Calculated properties

[rev-vdW-DF2] trigonal Zr₃S₅Te [P3m1, No. 156]: formation energy per atom = -1.57 eV/atom
[r²SCAN+D3(BJ)] monoclinic V₃Te₂Se₄ [Cm, No. 8], +2% uniaxial strain along [010]: calculated energy band gap = 0.00 eV